Calculated properties

clean Al(100), recoil ejection of Al from the surface, outward impulse perpendicular to the surface on the uppermost Al atom with 8 Al–Al bonds to the slab, recoil energy 4.473 eV, 0 K cell of area 1.27 nm², single simulation by r2SCAN molecular dynamics -> force on aluminum directed back towards the surface at 9.34 fs 0.82 eV/Å, force on aluminum directed back towards the surface at 19.43 fs 1.04 eV/Å, force on aluminum directed back towards the surface at 28.42 fs 1.11 eV/Å, force on aluminum directed back towards the surface at 40.16 fs 1.14 eV/Å, force on aluminum directed back towards the surface at 53.35 fs 1.12 eV/Å, force on aluminum directed back towards the surface at 65.9 fs 1.04 eV/Å